DFT results

With r2SCAN meta-GGA, we obtain for an O atom (bonded to 2 In and 1 Ga; 2.61 Å from the defect) at an O vacancy holding one H (charge -1; as H on metal; the missing O was bonded to 4 In; nearest metals In at 1.8 Å, In at 1.9 Å, In at 2.1 Å, In at 2.8 Å and Ga at 3.7 Å) in In-Ga-Zn oxide (amorphous, 5:1:3 metal atomic ratio) (remark: such values missed their lab check; a learned potential made the glass; it may ionize in a larger cell; metals trap two of the electrons, and in HSE06 such forms are almost never as stable as charge +1) a ¹⁷O C_Q of 5.74 MHz and an EFG asymmetry parameter η of 0.61.
Calculations on a single W atom adsorbed on Cu(110) at a biaxial strain of −1.5% with r2SCAN+rVV10 (remark: the adatom is metastable, as it's lower once it enters or rearranges the surface; the adatom is partly embedded, or the surface buckles under it) yield a nearest-neighbor Cu distance at the lowest-energy site of 2.43 Å, an elevation above the unadsorbed surface's outermost atom at the energetically lowest site of 0.71 Å, a net atomic charge from Bader analysis at the most stable site of 0.41 e and an abs(ms) of the adatom from Hirshfeld partitioning, lowest-energy adsorption site of 2.05 Bohr magnetons.